Computed values

G0W0@ωB97X-D3(BJ)//ωB97X-D3(BJ) predicts that gaseous Se(OH)(OEt) (name: ethoxo(hydroxo)selenium) (remark: not checked against measurements) has a binding energy of occupied level 12 (counted from the highest, with levels of like energy grouped) of 20.4 eV, a binding energy of occupied level 13 (counted from the highest, with levels of like energy grouped) of 22.0 eV, a binding energy of occupied level 14 (counted from the highest, with levels of like energy grouped) of 24.5 eV, a binding energy of occupied level 15 (counted from the highest, with levels of like energy grouped) of 31.1 eV and a binding energy of occupied level 16 (counted from the highest, with levels of like energy grouped) of 32.0 eV.

G0W0@ωB97X-D3(BJ)//ωB97X-D3(BJ) gives gaseous SiBr(NMe2) (name: bromo(dimethylamido)silicon) (remark: not checked against measurements) a binding energy of occupied level 12 (counted from the highest, with levels of like energy grouped) of 21.3 eV, a binding energy of occupied level 13 (counted from the highest, with levels of like energy grouped) of 23.5 eV, a binding energy of occupied level 14 (counted from the highest, with levels of like energy grouped) of 23.6 eV and a binding energy of occupied level 15 (counted from the highest, with levels of like energy grouped) of 28.4 eV.

G0W0@ωB97X-D3(BJ)//ωB97X-D3(BJ) predicts that gaseous BBr3(PMe3) (name: tribromo(trimethylphosphine)boron) (remark: not checked against measurements) has a binding energy of occupied level 12 (counted from the highest, with levels of like energy grouped) of 23.1 eV, a binding energy of occupied level 13 (counted from the highest, with levels of like energy grouped) of 23.6 eV, a binding energy of occupied level 14 (counted from the highest, with levels of like energy grouped) of 24.2 eV and a binding energy of occupied level 15 (counted from the highest, with levels of like energy grouped) of 25.7 eV.